First-principles data

| Crystal | Space group | System | Functional | Remark | Result | measured |
|---|---|---|---|---|---|---|
| InPO4 | I-4, no. 82 | (100) face, d_slab = 7.8 Å | PBEsol | - | surface energy γ 0.3 J m-2 | - |
| Ta2NbP3 | R32 | - | PBEsol | - | B_0 210 GPa | - |
| K5LiSbAs | R3m, no. 160 | - | WC | - | alloy formation enthalpy from the R-3m parent compounds K5LiSb2 and K5LiAs2 3.323 meV atom⁻¹ | - |
| Rh2AgSi (rhodium silver silicide) | P4/mmm, no. 123 | (110) face, d_slab = 4.0 Å | r2SCAN | - | N(E) within ~0.2 eV of E_F 0.877 states/eV per atom | - |
| In8P3As2Sb3 | Cm, no. 8 | neutral indium vacancy (V_In) (site 8 of 8), 48-atom simulation cell | PBEsol | - | average outward displacement of the defect's nearest neighbors -0.345 Å; maximum atomic displacement in the host lattice 0.415 Å | - |
| intermetallic Zr4AgAu3Zn8 | Imm2, no. 44 | - | SG4 | doubtful: it includes the strain energy of another functional's geometry | E_form -0.4 eV/atom | - |
| La2Ag2SiSn | P3m1, no. 156 | neutral interstitial nitrogen (N_i), 24-atom simulation cell | r2SCAN | - | N(E) within ~0.4 eV of E_F 0.294 states/eV per atom | - |
| LiCl (lithium chloride) | - | slab model of the (110) surface, around 12 angstroms thick, outermost lithium swapped out for silver | HSE06 | - | electron affinity 3.4 eV | - |
| intermetallic Nb2Ir9Rh | P4/mmm, no. 123 | gold replacing iridium (Au_Ir) (site 2 of 4), 11.1% Au substitution | r2SCAN+rVV10 | - | N(E) within ~0.4 eV of E_F 0.820 states/eV per atom | - |
| TlCu3Se2 | - | (100) film, about 14 Å thick | r2SCAN | - | calculated min. direct gap 0.287 eV | - |
| MgF2 | Pbcn | - | HSE06 | - | a 4.600 Å; unit-cell edge length b 5.566 Å; lattice constant c 5.056 Å; ρ_calc 3.196 g/cm³; avg. NN distance r_NN 1.970 Å; min. internuclear distance 1.970 Å | MgF2 (sellaite, P42/mnm): density = 3.17 g/cm³ |
| intermetallic AgCu6 | Immm, no. 71 | (010) face, d_slab = 8.7 Å | vdW-DF-cx | - | N(E) within ~0.2 eV of E_F 0.279 states/eV per atom | - |
| ZrS3 (zirconium sulfide) | P21/m, no. 11 | lead replacing zirconium (Pb_Zr), 1 of 8 replaced | HSE06+D3(BJ) | - | calculated ε(lowest unoccupied) − ε(highest occupied) 0.853 eV; total spin magnetic moment of the cell 2 μ_B; maximum site-projected spin moment 0.252 μ_B | - |
| AgAlSSe | Cc, no. 9 | - | PET-OMat-S (machine-learned potential) | - | E_form -0.7 eV/atom | - |
| SnSi2N4 | P21/m, no. 11 | - | PBEsol+D3 | - | m_e* 0.41 mₑ | - |
| intermetallic TiTaMo3 | Fmm2, no. 42 | (100) face, d_slab = 9.5 Å | r2SCAN+SOC | doubtful: it includes the strain energy of another functional's geometry | surface energy γ 3.2 J m-2 | - |